Relaxed structures from a DFT study of these cases:
- a 2-atom Cu cluster on Si(100)-(2×1), with one OH and one H on each dimer, and every OH on the same side of the row
- a single Cu adatom on Si(100)-(2×1), with one OH and one H on each dimer, and every OH on the same side of the row
- a 3-atom Cu cluster on Si(100)-(2×1), with one OH and one H on each dimer, and every OH on the same side of the row
- a 4-atom Cu cluster on Si(100)-(2×1), with one OH and one H on each dimer, and every OH on the same side of the row
- a 5-atom Cu cluster on Si(100)-(2×1), with one OH and one H on each dimer, and every OH on the same side of the row
- a 6-atom Cu cluster on Si(100)-(2×1), with one OH and one H on each dimer, and every OH on the same side of the row

They can include metastable forms and reference structures, such as a clean host or a free molecule. Learned potentials proposed many of the starting structures, and made any amorphous part.

A slab (Cu3H24O4Si56, net moment 1 μB), relaxed in r2SCAN+rVV10 with the first 32 atoms held:
87
Lattice="10.8715 0 0 0 10.8715 0 0 0 29.5" pbc="T T F"
H 0.806 0.806 2.006
H 6.239 0.804 2
H 1.912 1.912 2.006
H 7.35 1.914 2
H 3.524 3.524 2.006
H 8.957 3.522 2
H 4.63 4.63 2.006
H 10.068 4.632 2
H 0.804 6.239 2
H 6.242 6.242 2.006
H 7.348 7.348 2.006
H 1.914 7.35 2
H 3.522 8.957 2
H 8.959 8.959 2.006
H 4.632 10.068 2
H 10.066 10.066 2.006
Si 0 0 2.928
Si 5.436 0 2.928
Si 2.718 2.718 2.928
Si 8.154 2.718 2.928
Si 0 5.436 2.928
Si 5.436 5.436 2.928
Si 2.718 8.154 2.928
Si 8.154 8.154 2.928
Si 4.077 1.359 4.287
Si 9.513 1.359 4.287
Si 1.359 4.077 4.287
Si 6.795 4.077 4.287
Si 4.077 6.795 4.287
Si 9.513 6.795 4.287
Si 1.359 9.513 4.287
Si 6.795 9.513 4.287
Si 8.144 0.017 5.635
Si 5.451 2.715 5.646
Si 10.855 2.729 5.635
Si 8.158 5.421 5.648
Si 2.702 5.46 5.647
Si 0.021 8.131 5.646
Si 5.413 8.17 5.646
Si 2.742 10.85 5.645
Si 1.373 1.37 6.93
Si 4.119 4.133 6.947
Si 6.743 6.758 6.948
Si 9.506 9.505 6.932
Si 6.801 1.36 7.056
Si 9.512 4.07 7.058
Si 1.355 6.793 7.081
Si 4.081 9.517 7.08
Si 2.742 2.759 8.217
Si 8.116 8.137 8.221
Si 0.062 10.817 8.233
Si 8.196 2.673 8.45
Si 5.544 5.332 8.386
Si 5.453 0.03 8.464
Si 10.845 5.417 8.462
Si 2.745 8.13 8.468
Cu 5.983 3.214 9.608
Cu 7.658 4.883 9.612
Si 4.107 1.565 9.694
Si 1.424 4.011 9.707
Si 4.168 6.711 9.721
Si 9.311 6.766 9.69
Si 1.336 9.544 9.746
Si 6.868 9.463 9.712
Si 9.692 1.192 9.771
Cu 8.163 2.682 10.746
Si 2.337 0.516 10.92
Si 10.366 8.533 10.911
Si 0.6 2.2 10.972
Si 3.055 5.1 11.023
Si 5.785 7.833 11.019
Si 8.698 10.281 10.967
Si 4.683 3.42 11.515
Si 7.461 6.202 11.507
Si 6.926 3.963 12.114
H 2.731 0.148 12.312
H 10.73 8.142 12.306
O 2.443 5.817 12.396
O 5.215 8.582 12.394
O 0.237 2.733 12.506
O 8.329 10.781 12.51
H 4.189 2.475 12.562
H 8.401 6.7 12.558
H 10.336 2.347 12.932
H 1.804 5.295 12.892
H 4.526 8.114 12.876
H 7.597 10.332 12.945

A slab (Cu4H24O4Si56), relaxed in r2SCAN+rVV10 with the first 32 atoms held:
88
Lattice="10.8715 0 0 0 10.8715 0 0 0 29.5" pbc="T T F"
H 0.806 0.806 2.006
H 6.239 0.804 2
H 1.912 1.912 2.006
H 7.35 1.914 2
H 3.524 3.524 2.006
H 8.957 3.522 2
H 4.63 4.63 2.006
H 10.068 4.632 2
H 0.804 6.239 2
H 6.242 6.242 2.006
H 7.348 7.348 2.006
H 1.914 7.35 2
H 3.522 8.957 2
H 8.959 8.959 2.006
H 4.632 10.068 2
H 10.066 10.066 2.006
Si 0 0 2.928
Si 5.436 0 2.928
Si 2.718 2.718 2.928
Si 8.154 2.718 2.928
Si 0 5.436 2.928
Si 5.436 5.436 2.928
Si 2.718 8.154 2.928
Si 8.154 8.154 2.928
Si 4.077 1.359 4.287
Si 9.513 1.359 4.287
Si 1.359 4.077 4.287
Si 6.795 4.077 4.287
Si 4.077 6.795 4.287
Si 9.513 6.795 4.287
Si 1.359 9.513 4.287
Si 6.795 9.513 4.287
Si 5.452 2.708 5.629
Si 8.17 5.417 5.642
Si 2.696 5.455 5.649
Si 5.426 8.164 5.634
Si 2.698 10.87 5.632
Si 8.164 0.008 5.658
Si 10.861 2.72 5.655
Si 0.022 8.145 5.653
Si 4.077 4.07 6.931
Si 6.83 6.824 6.941
Si 1.299 1.3 6.981
Si 6.796 1.381 7.037
Si 4.011 9.474 6.999
Si 9.587 9.566 6.974
Si 9.52 4.083 7.062
Si 1.345 6.779 7.08
Si 2.708 2.68 8.217
Si 5.426 5.476 8.222
Si 8.224 8.188 8.246
Si 5.427 10.774 8.337
Si 10.771 0.09 8.463
Si 8.253 2.675 8.493
Si 0.003 5.402 8.487
Si 2.698 8.152 8.46
Cu 6.399 1.645 9.638
Si 4.003 1.361 9.671
Si 1.324 3.825 9.712
Si 6.73 4.23 9.709
Si 4.151 6.761 9.711
Si 9.491 6.882 9.746
Si 1.316 9.581 9.741
Si 7.029 9.634 9.66
Cu 10.415 2.117 9.812
Cu 8.68 0.502 9.901
Cu 8.259 2.77 10.879
Si 4.925 3.217 10.911
Si 3.154 4.906 10.867
Si 7.659 6.026 10.949
Si 5.998 7.803 10.856
Si 2.463 0.281 11.071
Si 10.625 8.467 11.09
Si 0.877 1.943 11.689
Si 9.087 10.134 11.844
Si 9.537 1.5 12.309
H 5.243 2.882 12.33
H 0.375 7.785 12.267
H 3.121 10.578 12.282
O 2.86 5.357 12.427
H 7.954 5.697 12.376
O 5.631 8.33 12.405
H 7.197 9.131 12.839
O 1.52 2.943 12.888
H 2.392 4.643 12.892
H 5.123 7.739 12.97
O 8.063 9.551 12.971
H 0.944 2.937 13.662

A slab (Cu5H24O4Si56, net moment 1 μB), relaxed in r2SCAN+rVV10 with the first 32 atoms held:
89
Lattice="10.8715 0 0 0 10.8715 0 0 0 29.5" pbc="T T F"
H 0.806 0.806 2.006
H 6.239 0.804 2
H 1.912 1.912 2.006
H 7.35 1.914 2
H 3.524 3.524 2.006
H 8.957 3.522 2
H 4.63 4.63 2.006
H 10.068 4.632 2
H 0.804 6.239 2
H 6.242 6.242 2.006
H 7.348 7.348 2.006
H 1.914 7.35 2
H 3.522 8.957 2
H 8.959 8.959 2.006
H 4.632 10.068 2
H 10.066 10.066 2.006
Si 0 0 2.928
Si 5.436 0 2.928
Si 2.718 2.718 2.928
Si 8.154 2.718 2.928
Si 0 5.436 2.928
Si 5.436 5.436 2.928
Si 2.718 8.154 2.928
Si 8.154 8.154 2.928
Si 4.077 1.359 4.287
Si 9.513 1.359 4.287
Si 1.359 4.077 4.287
Si 6.795 4.077 4.287
Si 4.077 6.795 4.287
Si 9.513 6.795 4.287
Si 1.359 9.513 4.287
Si 6.795 9.513 4.287
Si 5.446 2.701 5.635
Si 10.866 2.72 5.635
Si 2.708 5.448 5.643
Si 8.156 5.458 5.636
Si 10.851 8.154 5.644
Si 2.737 10.858 5.634
Si 5.445 8.159 5.656
Si 8.149 10.862 5.66
Si 1.354 1.331 6.948
Si 4.098 4.084 6.948
Si 6.778 1.352 7.039
Si 9.537 4.117 6.991
Si 1.319 6.782 7.017
Si 6.866 6.864 6.996
Si 9.445 9.445 7.007
Si 4.084 9.525 7.038
Si 2.707 2.723 8.247
Si 5.484 5.465 8.234
Si 10.847 10.826 8.249
Si 8.245 2.715 8.356
Si 0.005 5.419 8.433
Si 2.737 8.073 8.384
Si 8.043 8.261 8.519
Si 5.573 10.718 8.553
Si 9.413 1.139 9.68
Cu 6.48 1.763 9.663
Si 1.419 4.016 9.716
Si 6.792 4.162 9.692
Si 9.465 6.797 9.711
Si 4.327 6.89 9.697
Si 1.259 9.513 9.728
Cu 3.658 9.836 9.713
Si 3.945 1.453 9.778
Cu 5.974 8.636 9.929
Cu 7.722 10.361 9.981
Si 0.326 2.204 10.889
Si 3.257 5.065 10.877
Si 2.102 0.513 10.997
Si 4.938 3.283 10.951
Cu 5.505 10.821 10.994
Si 7.954 5.646 11.094
Si 10.665 8.257 11.079
Si 6.41 7.314 11.776
Si 9.075 9.844 11.797
H 8.579 4.932 12.247
H 0.533 7.609 12.203
H 2.439 0.191 12.413
O 10.713 2.672 12.414
H 5.275 2.989 12.376
O 2.795 5.361 12.44
Si 6.824 9.544 12.372
H 0.364 3.361 12.837
O 9.988 10.822 12.761
H 3.523 5.783 12.921
O 5.337 6.662 12.902
H 9.694 0.83 13.028
H 5.179 7.299 13.61

A slab (Cu6H24O4Si56), relaxed in r2SCAN+rVV10 with the first 32 atoms held:
90
Lattice="10.8715 0 0 0 10.8715 0 0 0 29.5" pbc="T T F"
H 0.806 0.806 2.006
H 6.239 0.804 2
H 1.912 1.912 2.006
H 7.35 1.914 2
H 3.524 3.524 2.006
H 8.957 3.522 2
H 4.63 4.63 2.006
H 10.068 4.632 2
H 0.804 6.239 2
H 6.242 6.242 2.006
H 7.348 7.348 2.006
H 1.914 7.35 2
H 3.522 8.957 2
H 8.959 8.959 2.006
H 4.632 10.068 2
H 10.066 10.066 2.006
Si 0 0 2.928
Si 5.436 0 2.928
Si 2.718 2.718 2.928
Si 8.154 2.718 2.928
Si 0 5.436 2.928
Si 5.436 5.436 2.928
Si 2.718 8.154 2.928
Si 8.154 8.154 2.928
Si 4.077 1.359 4.287
Si 9.513 1.359 4.287
Si 1.359 4.077 4.287
Si 6.795 4.077 4.287
Si 4.077 6.795 4.287
Si 9.513 6.795 4.287
Si 1.359 9.513 4.287
Si 6.795 9.513 4.287
Si 8.135 0.027 5.65
Si 5.422 2.715 5.641
Si 2.72 5.431 5.635
Si 8.177 5.41 5.644
Si 0.005 8.177 5.622
Si 5.424 8.168 5.648
Si 10.859 2.719 5.662
Si 2.737 10.851 5.65
Si 6.793 6.772 6.936
Si 1.336 1.317 6.969
Si 6.755 1.368 7.035
Si 4.037 4.042 6.995
Si 1.411 6.858 6.965
Si 9.533 9.546 6.96
Si 9.504 4.065 7.084
Si 4.101 9.522 7.074
Si 8.17 8.152 8.221
Si 2.642 2.672 8.331
Si 5.439 5.413 8.271
Si 0.122 5.49 8.33
Si 2.803 8.083 8.426
Si 0.014 10.853 8.372
Si 5.455 0.015 8.476
Si 8.111 2.632 8.482
Cu 10.311 2.083 9.309
Cu 8.638 0.439 9.618
Si 9.517 6.887 9.665
Si 1.391 9.453 9.688
Si 7.007 9.535 9.706
Si 4.002 1.391 9.769
Si 1.319 4.034 9.751
Si 6.692 4.106 9.774
Cu 9.469 4.456 9.829
Si 4.197 6.724 9.761
Cu 0.065 0.186 10.888
Cu 8.424 2.541 10.881
Si 7.695 5.935 10.929
Si 6.012 7.723 10.916
Si 4.87 3.208 10.995
Si 3.168 4.952 10.958
Si 2.539 0.13 11.11
Si 10.551 8.481 11.06
Cu 10.864 3.107 11.415
Si 8.808 10.126 11.581
H 3.245 10.156 12.117
H 0.221 7.905 12.324
H 5.24 2.853 12.398
H 8.047 5.655 12.352
Si 9.548 1.377 12.534
Si 1.194 1.586 12.532
O 2.756 5.447 12.481
O 5.584 8.085 12.459
H 6.288 8.595 12.895
O 7.916 9.509 12.867
H 2.217 4.808 12.963
H 8.041 10.062 13.649
O 1.704 1.124 14.043
H 1.059 1.23 14.747
